Simulation summary

SiH(CH3)3* → Si(CH3)3* + H* on acac-precovered Ru(0001) (2.5 acac/nm²) (1.59 nm² cell, acac: acetylacetonate) was studied in harmonic transition-state theory on optB88-vdW//rev-vdW-DF2 (remark: the same calculation in rev-vdW-DF2 missed its lab check on clean surfaces' barriers; the barrier may be far too high, as the top wasn't joined to the reactant; any barrier to entering the layer is left out; no saddle, as the path falls straight to the products; may be too fast, as any rise to the separated fragments isn't counted), where its log10 of the reaction probability per collision from the gas (300 °C, if the layer doesn't block it) equals -1.6.

The reaction Ga(CH3)2* → GaCH3* + CH3* (decomposition of an adsorbed fragment; the group's CH3 moves to a surface Al atom that is three or more bonds from its site, and its Ga atom bonds to a surface N atom that is two bonds from its site) at two bonded surface atoms (Al-H and N-Ga(CH3)2) on otherwise bare AlN(10-10) (1.23 nm² slab cell) was studied in r2SCAN+rVV10, where its C-Al distance at the transition state (a bond that the reaction forms) equals 2.05 Å, its Ga-N distance at the transition state (a bond that the reaction forms) equals 2.75 Å, its Ga-C distance at the transition state (a bond that the reaction breaks) equals 2.55 Å and its lower bound on the transition state's imaginary frequency equals 102 cm-1.